Computed values

| formula | symmetry | case | method | net spin moment of the cell [μB] | largest spin moment on one atom [μB] |
|---|---|---|---|---|---|
| BaPdI4O12 | P1, no. 1 | F_{O} center (site 4 of 12), 4.17% F substitution | WC | 1 | 0.404 |